DFT results

Calculations on Au on Si's site next to interstitial H in diamond cubic Si (Fd-3m) (charge -1, spin 1/2, about C1 symmetry, nucleus: Si with 3 Si at 2.32 to 2.35 Å, 1 Au at 2.45 Å and 1 H at 2.62 Å, with the most spin) with DD-PBE0 on HSE06 geometries yield a net spin on the atom (in its Voronoi cell) of 0.193 electrons.